1. Zr2GaC (P63/mmc): r2SCAN volume 17 Å³ per atom
2. SmPdAl (Pnma): r2SCAN volume 21 Å³ per atom